With a learned potential, we obtain for amorphous Ge19Ga13S68 a density of 2.687 g/cm³, a number density of 36.24 atoms/nm³ and a mean coordination of 2.701. Calculations on amorphous 60.1HfO₂-27.3La₂O₃-12.6Al₂O₃ (mol%) with r2SCAN+rVV10 (remark: a learned potential made the glass) yield a density of 7.127 g/cm³, a Young's modulus of 116 GPa, a mean coordination of the cations of 6.21, a mean bond length of 2.250 Å and a formation energy of -3.68 eV/atom.